Calculated properties

compound	space group	functional	remark	result
HfTa3Ni3Al5	Cm, No. 8	r²SCAN	the magnetic order is undecided	magnetic moment 0.0 μB/atom
ErSb(100) [Fm-3m] deposited on PrB6(111) [Pm-3m]	-	r²SCAN+rVV10	-	work of separation 0.947 J/m²; shortest distance across 2.42 Å; contact potential 0.108 eV
Co2FeAl(111) [Fm-3m] contact on CdCl2(0001) [R-3m]	-	r²SCAN+rVV10 with HSE06 band edges	this method failed a lab check: a barrier's change between two metals on one substrate	electron barrier 0.141 eV; hole barrier 4.72 eV
BaF2(111) [Fm-3m]/PbSe(111) [Fm-3m] stack	-	r²SCAN+rVV10 with HSE06 band edges	-	valence offset (film less substrate) -5.15 eV; conduction offset (film less substrate) 3.37 eV